crystal  space group  system  method  density of states within about 0.2 eV of the Fermi level [states/eV per atom]  mean Fermi velocity [10⁵ m/s]
Ti-Rh-Al compound TiRhAl<sub>2</sub>  P4mm, #99  -  LAK  0.750  2.407
Pt  Fm-3m  +2.25% biaxial strain in the (111) plane  HSE06  1.210  5.629